Compound  Method  Remark  Result
amorphous As36Ge28S36  r2SCAN+rVV10  a learned potential made the glass; its conductivities tend to be high  Cahill-Pohl minimum thermal conductivity at 300 K 0.41 W/mK; glass-limit thermal conductivity from Cahill's formula for T ≫ ΘD 0.42 W/mK; longitudinal sound velocity 3.07 km s⁻¹; transverse sound speed cT 1.72 km s⁻¹
melt-quenched amorphous Se57As43  r2SCAN+rVV10  a learned potential made the glass  electronic dielectric constant 8.55; total static dielectric constant 12.6
a-Ni40P20Pd40  r²SCAN  a learned potential made the glass  mass density ρm 9.31 g/cm^3
melt-quenched amorphous C59H41 (1.991 g/cm3)  r2SCAN+rVV10  a learned potential made the glass  E 179.023 GPa; mean number of nearest neighbours 3.439; mean nearest-neighbour bond distance 1.483 angstrom; energy of formation 0.163 eV per atom; p 8.970 GPa
a-Cu67W33  r²SCAN  a learned potential made the glass; the alloy has partly unmixed; some cells are partly ordered; not converged  Seebeck coefficient at 300 K 3.9 μV/K
amorphous Mg39Al37Hf24 oxide  r2SCAN+rVV10  a learned potential made the glass  mass density ρm 5.09 g/cm^3
melt-quenched amorphous Ta2O5-La2O3-SiO2-TiO2 (molar ratio 42.1:16.7:28.6:12.7)  r2SCAN+rVV10  a learned potential made the glass  electronic dielectric constant 3.94; total static dielectric constant 18.8
melt-quenched amorphous Al2O3-SiO2-Ta2O5 (molar ratio 29.8:58.2:12.1)  HSE06  a learned potential made the glass  calculated electronic band gap taking tail states into account 5.286 eV